formula; case; method; remark; result
clean (0001) surface of ruthenium; "tetrakis(dimethylamido)hafnium adsorbed on a full inhibitor layer of hexafluoroacetylacetone (enol) (bound by Hhfac → C5HO2F6* + ½ H2; 2.5 per nm²), 1.57 nm² supercell"; transition-state theory on optB88-vdW//r2SCAN+rVV10; "not checked against measurements; with estimated vibrations"; "Arrhenius desorption activation energy of the intact molecule at 250 °C 0.98 eV; log10 of the rate coefficient for molecular desorption in s⁻¹ at 150 °C 7.5; log10 of the rate coefficient for molecular desorption in s⁻¹ at 250 °C 9.7; log10 of the rate coefficient for molecular desorption in s⁻¹ at 350 °C 11.2"
clean (110) surface of tungsten; "dicarbonyl(methylcyclopentadienyl)(nitrosyl)molybdenum adsorbed on a full inhibitor layer of (dimethylamino)trimethylsilane (bound by SiMe3(NMe2) → SiC5H14N* + ½ H2; 2.0 per nm²), less one molecule per cell,, 1.48 nm² supercell"; transition-state theory on r2SCAN+rVV10; "not checked against measurements; with estimated vibrations"; "Arrhenius desorption activation energy of the intact molecule at 250 °C 6.25 eV; log10 A (s⁻¹), molecular desorption, 250 °C 22.1; log10 of the rate coefficient for molecular desorption in s⁻¹ at 150 °C -52.4; log10 of the rate coefficient for molecular desorption in s⁻¹ at 250 °C -38.1; log10 of the rate coefficient for molecular desorption in s⁻¹ at 350 °C -28.5"
amorphous HfO2 with 6.7 OH per nm²; (dimethylamino)trimethylsilane adsorbed, 1.19 nm² cell; transition-state theory on r2SCAN+rVV10; "not checked against measurements; one patch of a glass that a learned potential made"; "Arrhenius desorption activation energy of the intact molecule at 250 °C 1.04 eV; log10 A (s⁻¹), molecular desorption, 250 °C 19.3; log10 of the rate coefficient for molecular desorption in s⁻¹ at 150 °C 6.9; log10 of the rate coefficient for molecular desorption in s⁻¹ at 250 °C 9.3; log10 of the rate coefficient for molecular desorption in s⁻¹ at 350 °C 10.9; log10 of the rate coefficient for molecular desorption in s⁻¹ at 450 °C 12.1"
amorphous SiO2 with 4.1 OH per nm², carrying the product of O-H* + Ru(EtCp)(dmpd) → O-Ru(EtCp)* + Hdmpd; H2 adsorbed, 1.45 nm² cell; transition-state theory on ωB97M-V//r2SCAN+rVV10; "not checked against measurements; one patch of a glass that a learned potential made; the precursor's own reaction is doubtful; the slab has a lower form"; "Arrhenius desorption activation energy of the intact molecule at 250 °C 0.33 eV; log10 of the rate coefficient for molecular desorption in s⁻¹ at 150 °C 11.4; log10 of the rate coefficient for molecular desorption in s⁻¹ at 250 °C 12.2; log10 of the rate coefficient for molecular desorption in s⁻¹ at 350 °C 12.7; log10 of the rate coefficient for molecular desorption in s⁻¹ at 450 °C 13.0"
amorphous Al2O3 surface with an OH density of 7.2 nm⁻²; Mo(C6H6)2 adsorbed, 1.11 nm² supercell; transition-state theory on r2SCAN+rVV10; "not checked against measurements; a structure isn't fully relaxed; one patch of a glass that a learned potential made; the slab has a lower form"; "Arrhenius desorption activation energy of the intact molecule at 250 °C 0.79 eV; log10 A (s⁻¹), molecular desorption, 250 °C 16.5; log10 of the rate coefficient for molecular desorption in s⁻¹ at 150 °C 7.0; log10 of the rate coefficient for molecular desorption in s⁻¹ at 250 °C 8.8; log10 of the rate coefficient for molecular desorption in s⁻¹ at 350 °C 10.0; log10 of the rate coefficient for molecular desorption in s⁻¹ at 450 °C 10.9"
Cu2O(100) with 5.6 bridging OH/nm² (model of native copper oxide); "H2O adsorbed on a full inhibitor layer of acetylacetone (enol) (bound by Hacac + OH* → C5H7O2* + H2O; 2.8 per nm²), 1.43 nm² supercell"; transition-state theory on optB88-vdW//r2SCAN+rVV10; r2SCAN+rVV10 missed its lab check on layers' densities and losses; "Arrhenius desorption activation energy of the intact molecule at 250 °C 0.39 eV; log10 of the rate coefficient for molecular desorption in s⁻¹ at 150 °C 11.7; log10 of the rate coefficient for molecular desorption in s⁻¹ at 250 °C 12.6"
amorphous Si3N4 with surface densities of 4.3 NH2 and 4.3 NH per nm²; "Mo(CO)6 adsorbed on a full inhibitor layer of butylamine (bound by BuNH2 → C4H11N*; 1.7 per nm²), 1.16 nm² supercell"; transition-state theory on rev-vdW-DF2//r2SCAN+rVV10; "not checked against measurements; one patch of a glass that a learned potential made; the slab has a lower form; with estimated vibrations"; "Arrhenius desorption activation energy of the intact molecule at 250 °C 0.36 eV; log10 of the rate coefficient for molecular desorption in s⁻¹ at 150 °C 12.1; log10 of the rate coefficient for molecular desorption in s⁻¹ at 250 °C 12.9"
amorphous TiO2 surface with an OH density of 4.1 nm⁻²; tricarbonyl(2,3-dimethylbutadiene)ruthenium adsorbed, 1.46 nm² supercell; transition-state theory on rev-vdW-DF2//r2SCAN+rVV10; "not checked against measurements; one patch of a glass that a learned potential made"; "Arrhenius desorption activation energy of the intact molecule at 250 °C 0.70 eV; log10 of the rate coefficient for molecular desorption in s⁻¹ at 150 °C 9.8; log10 of the rate coefficient for molecular desorption in s⁻¹ at 250 °C 11.5; log10 of the rate coefficient for molecular desorption in s⁻¹ at 350 °C 12.5"
bare TiN(100); "MoOCl4 adsorbed on a full inhibitor layer of acetic acid (bound by AcOH → C2H3O2* + ½ H2; 5.6 per nm²), 1.78 nm² cell"; transition-state theory on r2SCAN+rVV10; "not checked against measurements; each molecule is taken to wait as the bound ion; the adsorbed precursor is ionized, so this holds only at about one per cell; with estimated vibrations"; "Arrhenius desorption activation energy of the intact molecule at 400 °C 2.10 eV; log10 A (s⁻¹), molecular desorption, 400 °C 16.6; log10 of the rate coefficient for molecular desorption in s⁻¹ at 250 °C -3.7; log10 of the rate coefficient for molecular desorption in s⁻¹ at 400 °C 0.9; log10 of the rate coefficient for molecular desorption in s⁻¹ at 550 °C 3.7"
hydroxylated m-ZrO2(-111), bridging OH coverage 4.5 nm⁻²; "MoO2Cl2 adsorbed on a full inhibitor layer of butanal (bound by butanal + H* → C4H9O*; 3.0 per nm²), 1.33 nm² supercell"; transition-state theory on r2SCAN+rVV10; "not checked against measurements; it binds more strongly between the inhibitors; rates may be too high at low temperature; with estimated vibrations"; "Arrhenius desorption activation energy of the intact molecule at 400 °C 1.42 eV; log10 A (s⁻¹), molecular desorption, 400 °C 18.6; log10 of the rate coefficient for molecular desorption in s⁻¹ at 250 °C 4.9; log10 of the rate coefficient for molecular desorption in s⁻¹ at 400 °C 7.9; log10 of the rate coefficient for molecular desorption in s⁻¹ at 550 °C 9.9"
clean (001) surface of C54-type TiSi2; "tricarbonyl(trimethylenemethane)ruthenium adsorbed on a full inhibitor layer of butanethiol (bound by BuSH → C4H9S* + H*; 5.1 per nm²), less one molecule per cell,, 1.57 nm² supercell"; transition-state theory on r2SCAN+rVV10; "not checked against measurements; the slab has a lower form; with estimated vibrations"; "Arrhenius desorption activation energy of the intact molecule at 250 °C 0.48 eV; log10 A (s⁻¹), molecular desorption, 250 °C 17.6; log10 of the rate coefficient for molecular desorption in s⁻¹ at 150 °C 11.8; log10 of the rate coefficient for molecular desorption in s⁻¹ at 250 °C 12.9"
clean (110) surface of molybdenum; tricarbonyl(2,3-dimethylbutadiene)ruthenium adsorbed, 1.12 nm² supercell; transition-state theory on optB88-vdW//r2SCAN+rVV10; not checked against measurements; "Arrhenius desorption activation energy of the intact molecule at 250 °C 4.86 eV; log10 of the rate coefficient for molecular desorption in s⁻¹ at 150 °C -36.4; log10 of the rate coefficient for molecular desorption in s⁻¹ at 250 °C -25.3; log10 of the rate coefficient for molecular desorption in s⁻¹ at 350 °C -17.8; log10 of the rate coefficient for molecular desorption in s⁻¹ at 450 °C -12.4"
clean (111) surface of copper; octylphosphonic acid adsorbed, 1.48 nm² supercell; transition-state theory on r2SCAN+rVV10; crowded by its periodic images; "Arrhenius desorption activation energy of the intact molecule at 250 °C 1.84 eV; log10 A (s⁻¹), molecular desorption, 250 °C 20.1; log10 of the rate coefficient for molecular desorption in s⁻¹ at 150 °C -1.8; log10 of the rate coefficient for molecular desorption in s⁻¹ at 250 °C 2.4; log10 of the rate coefficient for molecular desorption in s⁻¹ at 350 °C 5.3; log10 of the rate coefficient for molecular desorption in s⁻¹ at 450 °C 7.3"
clean (111) surface of platinum; "HfCl4 adsorbed on a full inhibitor layer of (dimethylamino)trimethylsilane (bound by SiMe3(NMe2) → SiC5H14N* + ½ H2; 1.8 per nm²), less one molecule per cell,, 1.67 nm² supercell"; transition-state theory on optB88-vdW//r2SCAN+rVV10; "not checked against measurements; with estimated vibrations"; "Arrhenius desorption activation energy of the intact molecule at 250 °C 2.15 eV; log10 of the rate coefficient for molecular desorption in s⁻¹ at 150 °C -8.5; log10 of the rate coefficient for molecular desorption in s⁻¹ at 250 °C -3.5; log10 of the rate coefficient for molecular desorption in s⁻¹ at 350 °C -0.2"
bare Co(0001); butylphosphonic acid adsorbed, 1.47 nm² cell; transition-state theory on optB88-vdW//r2SCAN+rVV10; not checked against measurements; "Arrhenius desorption activation energy of the intact molecule at 250 °C 1.32 eV; log10 of the rate coefficient for molecular desorption in s⁻¹ at 150 °C 3.5; log10 of the rate coefficient for molecular desorption in s⁻¹ at 250 °C 6.5; log10 of the rate coefficient for molecular desorption in s⁻¹ at 350 °C 8.5; log10 of the rate coefficient for molecular desorption in s⁻¹ at 450 °C 10.0"